dissociation step H₂(a) → 2 H(a) on Ir(111) bearing an adlayer of 2.5 EtCp per square nanometre, lateral cell area: 1.61 nm² / harmonic transition-state theory on r2SCAN+rVV10//rev-vdW-DF2 (remark: the same calculation in rev-vdW-DF2 missed its lab check on clean surfaces' barriers; the saddle is mainly another motion than the bond's breaking) / 300 °C reverse rate constant per site at unit coverages, log10(k/s⁻¹) 2.2 / log10 of the reactive sticking coefficient at 300 °C, neglecting site blocking by the layer -3.5
gaseous HfS2, name: hafnium disulfide / ωB97M-V//ωB97X-D3(BJ) / positive-ion energy change on relaxing from the neutral's geometry -0.33 eV / ΔE for anion relaxation from the neutral equilibrium structure -0.11 eV
the gas-phase dissociative ionization e⁻ + MoO2(NMe2) → MoO(NMe2)⁺ + O + 2 e⁻ / PBE0-D3(BJ)//ωB97X-D3(BJ) (remark: not checked against measurements) / 0 K thermochemical threshold energy 13.62 eV
aqueous conversion of [Zn(C2H8N2)2(H2O)2]²⁺ (octahedral, singlet, ligand bound by 4 amine N) to [Zn(C2H8N2)2]²⁺ (tetrahedral, singlet, ligand bound by 4 amine N), balanced by liquid water; ligand, in any protonation state: ethylenediamine / r2SCAN-D4/SMD//B3LYP-D4 with no outer waters (remark: not checked against measurements) / standard Gibbs energy difference (products − reactants) at 25 °C -6.5 kJ mol⁻¹